Simulation summary

compound, space group, system, method, result
Pt4Ni2Pd3, Immm, -, r²SCAN, calculated E_g 0.00 eV
Pb2GeTe3, "Immm, #71", -, HSE06, calculated E_g 0.91 eV
ordered LaTa0.5Nb0.5O4, "C2, #5", -0.8% (100) biaxial strain, PBEsol, atomic volume 13.4 Å3/atom
Zr2Pt2GaBi intermetallic, "I-42d, #122", +1% (110) biaxial strain, r²SCAN+D3(BJ)-ATM, atomic volume 21.4 Å3/atom
ordered In0.75Ga0.25Se, "R3m, #160", -, HSE06+D3, calculated E_g 1.22 eV
tantalum rhenium silicide (Ta3Re4Si), "Pmmm, #47", -, r²SCAN, calculated E_g 0.00 eV
LiBa4Ta3O12, Im-3m, -, SevenNet-0 (machine-learned potential), bulk modulus B 128 GPa
rubidium cobalt oxide (RbCoO2), "P6_3/mmc, #194", -, LDA (VWN), calculated E_g 0.76 eV